Calculated properties

compound, space group, case, functional, remark, mean tensile surface stress (τ11 + τ22)/2 [N/m]
SmSF, P4/nmm, "(001) face, S termination above Sm", r2SCAN meta-GGA, 4f levels left out, 3.1
MoFe2B4, Immm, "(011) face, half a plane of Mo termination above Fe", r2SCAN meta-GGA, -, -0.7